crystal, symmetry, case, theory, remark, result
Li₂Sc₂STe₃, "C2, no. 5", using the Li₂In₂STe₃ cell parameters, r²SCAN, without LO-TO splitting, highest-frequency Γ mode without LO–TO splitting 332 1/cm
D022 NbAl3, I4/mmm, -, r2SCAN-L, -, electronic density of states near the Fermi level (within about 0.4 eV) 0.169 states/eV per atom
PbPtS₂Se₂, "Imm2, no. 44", -, HSE, doubtful: it includes the strain energy of another functional's geometry, formation energy from the elements -0.25 eV atom⁻¹
Ga6P3As2Sb, Pmm2, -, EV93, -, effective mass of electrons 0.11 mₑ